With r2SCAN, we obtain for TiTaO₄(110) surface [#109] (9.5 Å film) (remark: doubtful: it includes the strain energy of another functional's geometry) a surface energy per unit area of 1.14 J/m².
With PBE, we obtain for a neutral tin monovacancy (VSn) (next to 4 Sn) in ordered Si₀.₅Sn₀.₅ [#156] (24-atom cell) an electronic density of states near the Fermi level (within about 0.4 eV) of 0.294 states/eV per atom.